First-principles data

crystal & case & functional & remark & dissociation energy at 0 K [eV] \\
\hline
gas-phase dissociation Zr(NHMe)4⁺ → Zr(NHMe)3 + NHMe⁺ (rearranged) & - & ωB97M-V//ωB97X-D3(BJ) & not checked against measurements & 2.65 \\
gas-phase dissociation ZnMe(OCH2CF3)⁻ → ZnMe⁻ + OCH2CF3 & - & ωB97M-V//ωB97X-D3(BJ) & not checked against measurements & 3.32 \\
gas-phase dissociation GaH2(OtBu)⁺ → GaH(OtBu)⁺ + H & - & ωB97M-V//ωB97X-D3(BJ) & not checked against measurements & 1.06 \\
gas-phase dissociation GeH3(OtBu)⁻ → GeH2(OtBu)⁻ + H & - & ωB97M-V//ωB97X-D3(BJ) & not checked against measurements; the ion is at best metastable & 0.98 \\
gas-phase dissociation GeHMe3⁺ → GeMe3 + H⁺ & - & ωB97M-V//ωB97X-D3(BJ) & not checked against measurements & 7.79 \\
SiH₂(C₂H₄)⁺ → H⁺ + SiH(C₂H₄) in the gas phase & - & ωB97M-V//ωB97X-D3(BJ) & not checked against measurements & 8.99 \\
gas-phase dissociation Mo(NtBu)2Cl⁺ → Mo(NtBu)Cl⁺ + NtBu & - & ωB97M-V//ωB97X-D3(BJ) & not checked against measurements & 4.24 \\
gas-phase dissociation SiCl(OEt)⁻ → SiCl⁻ + OEt & - & ωB97M-V//ωB97X-D3(BJ) & not checked against measurements; a structure keeps a stray imaginary mode & 4.03 \\
gas-phase dissociation Ti(NMe2)(OH)⁻ → Ti(NMe2)⁻ + OH & - & ωB97M-V//ωB97X-D3(BJ) & not checked against measurements & 4.89 \\
breakup of the free negative ion MoCl₂Br⁻ into MoCl₂ and Br⁻ fragments & - & ωB97M-V//ωB97X-D3(BJ) & not checked against measurements & 2.61 \\
TaF(NH₂)⁺ → F⁺ + Ta(NH₂) in the gas phase & - & ωB97M-V//ωB97X-D3(BJ) & not checked against measurements; a ground state's spin is unsure & 16.65 \\
gas-phase dissociation Ti(NMe2)(OH)2⁺ → Ti(NMe2)(OH)⁺ + OH & - & ωB97M-V//ωB97X-D3(BJ) & not checked against measurements & 4.74 \\
gas-phase dissociation AlF3(SMe2)⁺ (in loosely held pieces) → AlF3⁺ + Me2S & - & ωB97M-V//ωB97X-D3(BJ) & not checked against measurements; unsure, as CCSD(T) disagrees & 5.88 \\
gas-phase dissociation SiH3F⁺ (in loosely held pieces) → SiH3⁺ + F & - & ωB97M-V//ωB97X-D3(BJ) & not checked against measurements & 3.34 \\
formation of the FeBr(CO)₃⁻ product ion from gas-phase FeBr(CO)₄⁻ by CO loss & - & ωB97M-V//ωB97X-D3(BJ) & not checked against measurements; the double hybrid and the other functionals disagree & 0.69 \\
gas-phase dissociation PdH(acac)⁺ (rearranged) → PdH + acac⁺ (rearranged) & acac: acetylacetonato & ωB97M-V//ωB97X-D3(BJ) & not checked against measurements & 4.23 \\
gas-phase dissociation CuH(acac)⁺ (rearranged) → CuH + acac⁺ (rearranged) & acac: acetylacetonato & ωB97M-V//ωB97X-D3(BJ) & not checked against measurements & 4.49 \\
breakup of the free negative ion CrS₃⁻ into CrS₂ and S⁻ fragments & - & ωB97M-V//ωB97X-D3(BJ) & not checked against measurements; unsure, as CCSD(T) disagrees; spin-contaminated & 4.37 \\
the gas-phase dissociation SiHMeCl⁺ → SiHCl + CH3⁺ & - & ωB97M-V//ωB97X-D3(BJ) & not checked against measurements & 4.98 \\
the gas-phase dissociation SiH3(NiPr2)⁺ → SiH2(NiPr2)⁺ + H & - & ωB97M-V//ωB97X-D3(BJ) & not checked against measurements & 2.04 \\
gas-phase dissociation MoCpCl⁺ → MoCl + Cp⁺ & - & ωB97M-V//ωB97X-D3(BJ) & not checked against measurements & 5.51 \\
gas-phase dissociation ZnCl2(SMe2)⁻ → ZnCl(SMe2) + Cl⁻ & - & ωB97M-V//ωB97X-D3(BJ) & not checked against measurements & 1.65 \\
bond cleavage in isolated Al(CF₃)₃⁻ giving Al(CF₃)₂ + CF₃⁻ & - & ωB97M-V//ωB97X-D3(BJ) & not checked against measurements & 3.70 \\
gas-phase dissociation SnCl2(OiPr)⁺ → SnCl2⁺ + OiPr & - & ωB97M-V//ωB97X-D3(BJ) & not checked against measurements; the ion is at best metastable & 3.24 \\